{"formula": "ZrMoN", "sg": "P4/nmm", "case": "(001) surface plane", "xc": "DFT (r2SCAN)", "remark": "on (001), O next to Zr, H to N", "energy of H2O's fragments side by side in r2SCAN [eV]": -0.54}